DFT results

tetragonal Fe-Co-Ni compound Fe4CoNi15 (P4/mmm, tetragonal) by DFT (PBEsol) → density of states within about 0.4 eV of the Fermi level 0.991 states/eV per atom, spin polarisation near the Fermi level -64.05 %, largest spin moment on one atom 2.870 μB
monoclinic V3Hf2Ta3C8 (vanadium hafnium tantalum carbide) (P2/m, monoclinic) by DFT (PBEsol) → density of states within about 0.4 eV of the Fermi level 0.394 states/eV per atom
Ni6Cu5Al (Immm), +1% uniaxial strain along [010] by EV93 → density of states within about 0.4 eV of the Fermi level 1.106 states/eV per atom
monoclinic TaNb3Co4P4 (tantalum niobium cobalt phosphide) (Pm, monoclinic) by r2SCAN meta-GGA → density of states within about 0.4 eV of the Fermi level 0.672 states/eV per atom
rhombohedral VSb3Te8 (R-3m, rhombohedral) by DFT-LDA → density of states within about 0.4 eV of the Fermi level 0.670 states/eV per atom, spin polarisation near the Fermi level 10.53 %, largest spin moment on one atom 1.245 μB
rhombohedral Au4In3Sn3Sb2 (gold indium tin antimonide) (R3m, rhombohedral), +1% equibiaxial strain in (0001), other strain components zero by r2SCAN meta-GGA → density of states within about 0.4 eV of the Fermi level 0.417 states/eV per atom, energy relative to the unstrained cell 2.318 meV/atom, mean in-plane stress, positive in tension 1.430 GPa
Co6PtGe4 (P3m1), +3% biaxial strain in the (0001) plane, other dimensions held by r2SCAN meta-GGA → density of states within about 0.4 eV of the Fermi level 0.698 states/eV per atom, spin polarisation near the Fermi level -43.65 %, largest spin moment on one atom 2.002 μB
tetragonal Ni2UB2C (I4/mmm, tetragonal), +0.75% strain applied along the [110] axis by PBEsol+SOC → density of states within about 0.4 eV of the Fermi level 1.052 states/eV per atom, largest spin moment on one atom 0.635 μB, largest orbital moment on one atom, in size 0.582 μB
tetragonal Ta2NbC3 (tantalum niobium carbide) (I4/mmm, tetragonal) by AM05 → density of states within about 0.4 eV of the Fermi level 0.303 states/eV per atom
rhombohedral Zr5S8 (zirconium sulfide) (R-3m, rhombohedral) by DFT (PBEsol) → density of states within about 0.4 eV of the Fermi level 0.364 states/eV per atom
triclinic Re-W-Cr compound ReWCr10 (P-1, triclinic), under biaxial strain of +2% in the (001) plane by DFT (PBEsol) → density of states within about 0.4 eV of the Fermi level 0.911 states/eV per atom, energy relative to the unstrained cell 14.77 meV/atom, mean in-plane stress, positive in tension 9.493 GPa
trigonal Pb4GeSi7 (P3m1, trigonal), at p = 8 GPa by DFT-LDA → density of states within about 0.4 eV of the Fermi level 0.295 states/eV per atom
trigonal GeIn4STe6 (P-3m1, trigonal) by r2SCAN+rVV10 → density of states within about 0.4 eV of the Fermi level 0.252 states/eV per atom
orthorhombic Nb2SnMoSe8 (niobium tin molybdenum selenide) (Pmm2, orthorhombic) by rev-vdW-DF2 → density of states within about 0.4 eV of the Fermi level 0.645 states/eV per atom
tetragonal Co-Zn-Ga compound Co9ZnGa2 (P4/mmm, tetragonal), under biaxial strain of -4.5% in the (001) plane by DFT (PBEsol) → density of states within about 0.4 eV of the Fermi level 1.414 states/eV per atom, spin polarisation near the Fermi level -67.90 %, largest spin moment on one atom 1.538 μB, mean in-plane stress, positive in tension -9.291 GPa
rhombohedral Ge5Si8C (R3m, rhombohedral) by vdW-DF → density of states within about 0.4 eV of the Fermi level 0.054 states/eV per atom
orthorhombic Au-Ag-Cu-Sn compound Au7AgCuSn3 (Imm2, orthorhombic), +1.2% strain applied along the [010] axis by HSE06 hybrid DFT → density of states within about 0.4 eV of the Fermi level 0.267 states/eV per atom
monoclinic Ir-Ga compound Ir2Ga5 (C2/c, monoclinic), -2% strain applied along the [010] axis by r2SCAN meta-GGA → density of states within about 0.4 eV of the Fermi level 0.167 states/eV per atom, energy relative to the unstrained cell 3.847 meV/atom, uniaxial stress, positive in tension -3.804 GPa
trigonal TaWN2 (tantalum tungsten nitride) (P-3m1, trigonal) by WC → density of states within about 0.4 eV of the Fermi level 0.360 states/eV per atom
monoclinic Sn8Ge3Pb5 (Pm, monoclinic) by SG4 → density of states within about 0.4 eV of the Fermi level 0.197 states/eV per atom
La3Pd4Cu4 (Immm), +1.5% uniaxial strain along [100] by DFT (PBEsol) → density of states within about 0.4 eV of the Fermi level 0.453 states/eV per atom, energy relative to the unstrained cell 1.145 meV/atom, uniaxial stress, positive in tension 1.360 GPa
tetragonal Be-Zr-Ir-Al compound BeZrIrAl (P-42m, tetragonal) by DFT (PBEsol) → density of states within about 0.4 eV of the Fermi level 0.332 states/eV per atom, energy relative to the F-43m order 113.2 meV/atom
trigonal Ta3Si5C8 (P3m1, trigonal) by r2SCAN meta-GGA → density of states within about 0.4 eV of the Fermi level 0.280 states/eV per atom
Hf6PdSn (P3) by HSEsol → density of states within about 0.4 eV of the Fermi level 0.648 states/eV per atom
monoclinic Pt2Zr2Te3Se5 (Pm, monoclinic), +1.6% strain along [010], no Poisson relaxation by HSE06 hybrid DFT → density of states within about 0.4 eV of the Fermi level 0.104 states/eV per atom
MnRu4Pb3 (I4/mmm) by DFT (PBEsol) → density of states within about 0.4 eV of the Fermi level 0.637 states/eV per atom, shear modulus (Hill average) 58.05 GPa, Young's modulus (Hill average) 156.9 GPa, highest zone-centre vibration of the computed cell 210.3 cm⁻¹, largest spin moment on one atom 3.492 μB, Poisson's ratio (Hill average) 0.351
rhombohedral La-Fe compound La2Fe17 (R-3m, rhombohedral) by r2SCAN meta-GGA → density of states within about 0.4 eV of the Fermi level 0.682 states/eV per atom, spin polarisation near the Fermi level -56.09 %, largest spin moment on one atom 2.724 μB
V3Si4C7 (R3m), at 7.5 GPa by DFT (PBEsol) → density of states within about 0.4 eV of the Fermi level 0.325 states/eV per atom
orthorhombic Hf4CoNi3Si4 (hafnium cobalt nickel silicide) (Pmm2, orthorhombic), constrained to the V4CoNi3Si4 lattice by DFT (PBEsol) → density of states within about 0.4 eV of the Fermi level 0.465 states/eV per atom
Ti6RhCu (I4/mmm) by vdW-DF3-opt2 → density of states within about 0.4 eV of the Fermi level 1.062 states/eV per atom
monoclinic Ba3HfZr2As6 (barium hafnium zirconium arsenide) (C2/m, monoclinic), constrained to the Ba3HfZr2P6 lattice by BEEF-vdW → density of states within about 0.4 eV of the Fermi level 0.213 states/eV per atom
orthorhombic TiMo2NbTe8 (titanium molybdenum niobium telluride) (Pmm2, orthorhombic) by vdW-DF2 → density of states within about 0.4 eV of the Fermi level 0.660 states/eV per atom